| compound | case | functional | remark | transition-state energy (relative to the separated reactants) [eV] | activation barrier (from the adsorbed state) [eV] | shift of the transition-state energy by the inhibitor (inhibited less uninhibited surface, each at its best site) [eV] | reaction energy (from the separated reactants to the adsorbed products) [eV] |
|---|---|---|---|---|---|---|---|
| bare (100) face of TiN | reaction Mo(NMe2)4 → C8H23MoN4* + H* (by C-H scission, on the surface's metal atoms; Mo(NMe2)4 = tetrakis(dimethylamido)molybdenum) at a full inhibitor layer of bis(dimethylamino)dimethylsilane (bound by SiMe2(NMe2)2 → SiC4H12N* + C2H6N*; 1.1 per nm²), less one molecule per cell,, slab cell with a surface area of 1.78 nm² | r2SCAN+rVV10 | not checked against measurements | -0.82 | 2.39 | 2.14 | -2.79 |